DFT results

double perovskite La2FeCoO6 (R-3) | DFT (r2SCAN) (remark: doubtful: the cell and its end members may not have kept one structure) | energy of mixing from LaCoO3 and LaFeO3 in the R-3c structure -58.35 meV/atom